Calculated properties

Q: What does r2SCAN + Landauer transport give for the Ta-decorated Σ5 (310)[001] symmetric tilt grain boundary in bcc W (on W sites, solute coverage 3.15 atoms/nm²) (remark: this method missed its lab check on pure metals' clean boundaries; may not be converged)?
A: The impurity-induced excess boundary resistance (resistance × area) is 0.1 fΩ m², the ASR (area-specific resistance) is 1.23 fΩ m², the mean reflection coefficient for electrons is 51.8 % and the G/A (Landauer) is 0.4197 ×10¹⁵ S/m².

Task: estimate the LAK + Landauer transport result for Ru at the Σ13 (431)[-111] symmetric tilt grain boundary in fcc Cu (substituting for Cu, 3.07 solute atoms per nm²) (remark: the same calculation in r2SCAN missed its lab check on pure metals' clean boundaries; may not be converged).
Answer: impurity-induced excess boundary resistance (resistance × area) 0.519 fΩ m², ASR (area-specific resistance) 0.665 fΩ m², mean reflection coefficient for electrons 43.4 % and G/A (Landauer) 0.6526 ×10¹⁵ S/m²

Q: What does PBEsol + Landauer transport give for the H impurity in a Σ5(001) twist boundary of FCC Ir (interstitial dopant, areal concentration 1.35×10¹⁸ m⁻²) (remark: the same calculation in r2SCAN missed its lab check on pure metals' clean boundaries; may not be converged)?
A: The impurity-induced excess boundary resistance (resistance × area) is 0.012 fΩ m², the ASR (area-specific resistance) is 0.613 fΩ m², the mean reflection coefficient for electrons is 55.6 % and the G/A (Landauer) is 0.9068 ×10¹⁵ S/m².

Task: estimate the r2SCAN + Landauer transport result for Si at the Σ3 (111)[1-10] symmetric tilt grain boundary (coherent twin) in fcc Al (substituting for Al, 2.89 solute atoms per nm²) (remark: this method missed its lab check on pure metals' clean boundaries; the solute hardly binds there; the solute's site lies off the boundary plane; may not be converged).
Answer: impurity-induced excess boundary resistance (resistance × area) 0.086 fΩ m², ASR (area-specific resistance) 0.222 fΩ m², mean reflection coefficient for electrons 23.7 % and G/A (Landauer) 1.067 ×10¹⁵ S/m²

Task: estimate the LAK + Landauer transport result for substitutional Ru on Al sites at the Σ5 (310)[001] STGB in L1₂ Al$_{3}$Sc (number of solute atoms per unit GB area = 1.89 nm⁻²) (remark: the same calculation in r2SCAN missed its lab check on pure metals' clean boundaries; may not be converged).
Answer: impurity-induced excess boundary resistance (resistance × area) -0.12 fΩ m², ASR (area-specific resistance) 1.69 fΩ m², mean reflection coefficient for electrons 49.4 % and G/A (Landauer) 0.2918 ×10¹⁵ S/m²

Q: What does LAK + Landauer transport give for Ag substituting for Al at the Σ3 (111)[1-10] symmetric tilt grain boundary in CsCl-type RuAl (6.49 solute atoms per nm²) (remark: the same calculation in r2SCAN missed its lab check on pure metals' clean boundaries; may not be converged)?
A: The impurity-induced excess boundary resistance (resistance × area) is -0.64 fΩ m², the ASR (area-specific resistance) is 0.885 fΩ m², the mean reflection coefficient for electrons is 55.2 % and the G/A (Landauer) is 0.6235 ×10¹⁵ S/m².

Q: What does LAK + Landauer transport give for Al substituting for Si at the (101) twin boundary in C54 TiSi$_{2}$ (1.24 nm⁻² solute, setting a < b < c) (remark: the same calculation in r2SCAN missed its lab check on pure metals' clean boundaries; may not be converged)?
A: The impurity-induced excess boundary resistance (resistance × area) is -0.004 fΩ m², the ASR (area-specific resistance) is 0.961 fΩ m², the mean reflection coefficient for electrons is 38.3 % and the G/A (Landauer) is 0.3990 ×10¹⁵ S/m².

Q: What does LAK + Landauer transport give for Ti substituting for Ni at the (011) twin boundary in MnP-type NiSi (1.51 solute atoms per nm²) (remark: the same calculation in r2SCAN missed its lab check on pure metals' clean boundaries; may not be converged)?
A: The impurity-induced excess boundary resistance (resistance × area) is 0.040 fΩ m², the ASR (area-specific resistance) is 1.93 fΩ m², the mean reflection coefficient for electrons is 51.8 % and the G/A (Landauer) is 0.2692 ×10¹⁵ S/m².

Q: What does PBEsol + Landauer transport give for Ni at the (21$\bar{3}$1) twin GB in Ru (hcp) (on Ru sites, solute coverage 3.21 atoms/nm²) (remark: the same calculation in r2SCAN missed its lab check on pure metals' clean boundaries; may not be converged)?
A: The impurity-induced excess boundary resistance (resistance × area) is 0.038 fΩ m², the ASR (area-specific resistance) is 0.805 fΩ m², the mean reflection coefficient for electrons is 54.8 % and the G/A (Landauer) is 0.6807 ×10¹⁵ S/m².

Task: estimate the PBEsol + Landauer transport result for titanium at a Σ3 (112)[1$\bar{1}$0] symmetrical tilt grain boundary in face-centered cubic rhodium (on Rh sites, solute coverage 1.41 atoms/nm²) (remark: the same calculation in r2SCAN missed its lab check on pure metals' clean boundaries; may not be converged).
Answer: impurity-induced excess boundary resistance (resistance × area) 0.043 fΩ m², ASR (area-specific resistance) 0.429 fΩ m², mean reflection coefficient for electrons 49.6 % and G/A (Landauer) 1.157 ×10¹⁵ S/m²

Q: What does r2SCAN + Landauer transport give for Mn substituting for Ni at the Σ5 (210)[001] symmetric tilt grain boundary in CsCl-type NiAl (5.45 solute atoms per nm²) (remark: this method missed its lab check on pure metals' clean boundaries; the solute changed the boundary's structure; what a magnetic solute adds depends strongly on the functional; may not be converged)?
A: The impurity-induced excess boundary resistance (resistance × area) is 0.172 fΩ m², the ASR (area-specific resistance) is 0.990 fΩ m², the mean reflection coefficient for electrons is 50.2 % and the G/A (Landauer) is 0.5068 ×10¹⁵ S/m².

Task: estimate the r2SCAN + Landauer transport result for the θ-CuAl$_{2}$ (112)[1$\bar{1}$0] symmetric tilt grain boundary with Mo replacing Al (number of solute atoms per unit GB area = 1.21 nm⁻²) (remark: this method missed its lab check on pure metals' clean boundaries; may include another fault beside the boundary; a lower structure may exist; may not be converged).
Answer: impurity-induced excess boundary resistance (resistance × area) 0.311 fΩ m², ASR (area-specific resistance) 0.899 fΩ m², mean reflection coefficient for electrons 47.2 % and G/A (Landauer) 0.5249 ×10¹⁵ S/m²